According to PW91, a (001)-oriented surface of arsenopyrite iron arsenide sulfide (7.9 Å slab) (remark: doubtful: it includes the strain energy of another functional's geometry) has an E_surf of 1.17 J/m².
According to DFT-PBE, a (001)-oriented surface of α-Bi2Pd (11.2 Å slab) has a work function φ of 4.11 eV.